Calculated properties

RPBE ΔSCF on r2SCAN+rVV10 geometries gives a C atom (in C2H6N; bonded to 3 H and N; C-N 1.47 Å) of the adsorbed product of the step Ti(NMe2)4 → Ti(NMe2)3* + NMe2* on Ru(0001) with a quarter monolayer of atomic oxygen adsorbed at hcp hollows in a (2×2) arrangement (areal coverage of 0.99 per square nanometer) (remark: its lab check passed, but had no case like this; the product may have lower forms) an EB(C 1s) (EF = 0, calibrated to one experimental line) of 285.27 eV. HSE06 ΔSCF on r2SCAN geometries gives interstitial H complexed with Ga substituting for Al (H_i–Ga_Al) in aluminum nitride (charge -1, atom: Ga with 4 N at 1.94 to 1.96 Å, part of the defect) (remark: such values missed their lab check, which had only other elements) a Ga 2p binding energy minus that of gallium substituting for aluminum in charge state 0 of -0.44 eV. ωB97X-D3(BJ) predicts that gaseous FeI(CO)2⁻ (triplet, anion of: dicarbonyliodoiron) has a ZPVE of 0.427 eV, a lowest harmonic vibrational frequency of 54 cm-1 and a highest harmonic vibrational frequency of 2019 cm-1. harmonic transition-state theory on optB88-vdW//rev-vdW-DF2 predicts that the decomposition of surface-bound CH3CHCH2 to surface-bound CH2CHCH2 and hydrogen adatom on Mo(110) (remark: the same calculation in rev-vdW-DF2 missed its lab check on barriers) has a log10 of the rate constant of the forward reaction in s⁻¹ at 200 °C of 10.0, a log10 of the rate constant of the forward reaction in s⁻¹ at 300 °C of 10.5, a log10 of the rate constant of the forward reaction in s⁻¹ at 400 °C of 10.9, a base-10 logarithm of the per-site reverse rate constant in s⁻¹ at 300 °C and unit coverages of 4.7 and a log10 of the reactive sticking probability at 300 °C of 0.0. transition-state theory on rev-vdW-DF2//r2SCAN+rVV10 predicts that the reaction C-H* + RuO4 → C-(RuO4·H)* at a full inhibitor layer of HCOOH (bound by HCOOH + OH* → CHO2* + H2O; 1.4 per nm²) on methylated amorphous SiO2 (a model of SiOCH), with 2.8 Si-CH3 and 1.4 OH per nm² (1.45 nm² cell, gas at 10 Pa) (remark: not checked against measurements; one patch of a glass that a learned potential made; the slab may have a lower form; with estimated vibrations) has a log10 of the net rate per site in s⁻¹ at 150 °C, ignoring competing reactions of -10.1, a log10 of the net rate per site in s⁻¹ at 250 °C, ignoring competing reactions of -8.1 and a log10 of the net rate per site in s⁻¹ at 350 °C, ignoring competing reactions of -6.9. r²SCAN gives a Ga atom (bonded to 4 O; 3.63 Å from the defect) at interstitial H (charge -1; as a hydroxyl; nearest metals Zn at 2.4 Å, Zn at 2.5 Å, Ga at 2.5 Å, Zn at 2.8 Å and In at 3.1 Å) in amorphous In-Ga-Zn oxide (In:Ga:Zn = 1:3:2) (remark: such values missed their lab check; a learned potential made the glass; metals trap two of the electrons, and in HSE06 such forms are almost never as stable as charge +1; includes a lasting rearrangement of the glass) a nuclear quadrupole coupling constant C_Q of ⁷¹Ga of -21.4 MHz and an asymmetry parameter η of the electric field gradient tensor of 0.49. r2SCAN-D4//ωB97X-D3(BJ) predicts that the gas-phase dissociative ionization e⁻ + IrMeF → IrMe⁺ + F + 2 e⁻ (remark: not checked against measurements; a ground state's spin is unsure) has a 0 K thermochemical threshold energy of 12.52 eV. TASK on r2SCAN geometries predicts that Ge:Sn (Fd-3m, 3.12 at.% substitutional, N_Sn = 1.4×10²¹ cm⁻³) (periodic dopants in charge state q = 0, undoped lattice parameters from r2SCAN, w/o SOC, CB edge taken as Ec(L)) (remark: not checked against measurements) has an electron–dopant scattering potential (rms matrix element × cell volume) for states 1.11 Å⁻¹ apart and 0.03 eV from the band edge of 36 eV Å³.